| Compound | Symmetry | Case | Theory | Remark | Result |
|---|---|---|---|---|---|
| HfTeHBr | R3m | - | optPBE-vdW | - | theoretical energy band gap 1.6 eV |
| La2GeBr2 | P-3m1 | - | rVV10 | - | theoretical maximum gap around the Fermi energy 0.328 eV; theoretical E_gap (HOMO-LUMO) 0.328 eV |
| SrO4Cl2 | - | sheet | PBEsol | - | VBM depth below vacuum 4.8 eV |
| (010)-oriented PdAgS4 surface | P2/c | 3.9 Å thick film | HISS | - | electron work function 5.8 eV |
| (11-20)-oriented CsPbTlBr6 surface | P312 | 7.5 Å thick film | HSE06 | - | E_surf 0.0 J m⁻² |
| VMo6 | R-3m | - | SevenNet-0 (machine-learned potential) | - | average volume per atom 16 Å^3/atom |
| (100)-oriented Sr6MgAg surface | I4/mmm | 8.6 Å thick film | PBEsol | - | average DOS within approximately ±0.2 eV of the Fermi level 1.147 states/eV per atom |
| NiIn2Te4 | I-4 | substitutional Pt impurity at the Ni site (PtNi), 1 in every 5 substituted | PBEsol | - | average DOS within approximately ±0.4 eV of the Fermi level 0.648 states/eV per atom |
| Sn3Si5C2Ge6 | P1 | substitutional Ga impurity at the Sn site (GaSn) (next to 1 C), 1 in every 6 substituted | PBEsol | - | length of lattice vector a 3.809 Å; cell parameter along the b axis 6.688 Å; lattice constant c 12.70 Å; average nearest-neighbor distance at the doped site 2.031 Å; relative change in volume per atom -1.896 % |
| Pt2GeSi | P21/m | neutral Si antisite on the Pt site (SiPt) (site 2 of 2), 32-atom host supercell, chemical potentials taken from the elemental phases | PBEsol | - | defect formation enthalpy ΔHf 2.5 eV |
| Ti2Nb2CN3 | P4/mmm | neutral N antisite on the C site (NC), 32-atom supercell | r2SCAN+D3(BJ)-ATM | - | average DOS within approximately ±0.4 eV of the Fermi level 0.434 states/eV per atom |
| K3ScCl6 | R-3 | Y substituting for Sc, 1 in 4 | PET-OMat-S (machine-learned potential) | - | substitution energy E_sub -0.8 eV |
| ZrPtSSe3 | Cm | sheet, 1 monolayer | rVV10 | doubtful | VBM depth below vacuum 5.6 eV |
| (100)-oriented Y2Ni2Ga surface | Immm | 6.2 Å thick film | vdW-DF-cx | - | average DOS within approximately ±0.2 eV of the Fermi level 0.817 states/eV per atom |
| SrCaPdGa | C2 | substitutional In impurity at the Ga site (InGa), 1 in every 7 substituted | r²SCAN | - | average DOS within approximately ±0.4 eV of the Fermi level 0.589 states/eV per atom |
| Zr2SSe3 | Pmn21 | sheet, 1 monolayer | HSE06+D3 | - | energy of cleavage 0.2 J m⁻² |
| ScInS2 | P63/mmc | (11-20) surface, 9.2 Å film | HSEsol | - | VBM depth below vacuum 4.5 eV |
| VWFe2 | - | (110) film, about 8 Å thick, with manganese in place of the outermost iron | PBEsol | doubtful | average DOS within approximately ±0.2 eV of the Fermi level 0.957 states/eV per atom; spin polarization ratio near the Fermi energy -22.61 %; largest on-site spin moment 1.670 μ_B |
| Zr4NiS8 | C2/m | neutral C interstitial defect (C_{i}), 26-atom host supercell, chemical potentials taken from the elemental phases | HSE06 | doubtful: it includes the strain energy of another functional's geometry | defect formation enthalpy ΔHf 5.6 eV |
| Ag2Ga2TeSe3 | P1 | - | r²SCAN | - | E_form -0.4 eV per atom |
| Ca4MgGa3 | P4/mmm | substitutional Hg impurity at the Ga site (HgGa) (site 1 of 3), 1 in every 12 substituted | r²SCAN | - | average DOS within approximately ±0.4 eV of the Fermi level 0.438 states/eV per atom |
| LiIrPb2O6 | R3 | substitutional Bi impurity at the Pb site (BiPb) (site 2 of 2), 1 in every 8 substituted | PBEsol | - | substitution energy E_sub -0.5 eV |
| (110)-oriented titanium monoboride surface | Pnma | 8.1 Å thick film | PBEsol | - | E_surf 3.4 J m⁻² |
| zinc-blende MgSe | F-43m | Cr substituting for Mg, 12.5% Cr | HSE06 | - | total magnetization of the cell 4 μ_B; largest on-site spin moment 3.673 μ_B |
| Ti2Mo2Rh | I4/mmm | - | PET-OMat-S (machine-learned potential) | - | lowest zone-centre optic mode frequency (negative when imaginary) 119.1 cm⁻¹ |
| (001)-oriented rocksalt gallium telluride surface | - | 8.7 Å thick film | r2SCAN-L | - | E_surf 0.2 J m⁻² |
| KRhTe2 | R3m | - | PBEsol | - | average volume per atom 27 Å^3/atom |
| WTi2Si2C5 | R3m | - | PET-OMat-S (machine-learned potential) | - | E_form 0.0 eV per atom |
| La2AgSi3 | Fmmm | substitutional Y impurity at the La site (YLa) (next to 4 Ag and 8 Si), 1 in every 8 substituted | PET-OMat-S (machine-learned potential) | - | substitution energy E_sub 0.3 eV |
| Pd3In | P63/mmc | (0001) surface, 6.8 Å film | rev-vdW-DF2 | - | electron work function 5.1 eV |
| Pt3PdSe8 | - | neutral Pt antisite on the Pd site (PtPd) in a sheet, 48-atom host supercell, chemical potentials taken from the elemental phases | PBEsol | - | defect formation enthalpy ΔHf -0.4 eV |
| Mn4Co3Ni | Fmm2 | - | r²SCAN | - | average DOS within approximately ±0.4 eV of the Fermi level 1.138 states/eV per atom; isotropic shear modulus μ (Hill approximation) 157.4 GPa; E_Hill 402.1 GPa; largest normal-mode wavenumber at the simulation cell's Brillouin-zone center 334.2 cm⁻¹; polycrystalline Poisson's ratio ν (Hill average) 0.277; speed of sound (longitudinal, polycrystalline) 7.398 km/s |